We ran DFT-r2SCAN on the neutral V_Sc defect (6-fold site) in monoclinic AlGaSc2O6 in Cm, monoclinic (30-atom host supercell, chemical potentials taken from the elemental phases) and found that its energy of formation is 12.20 eV.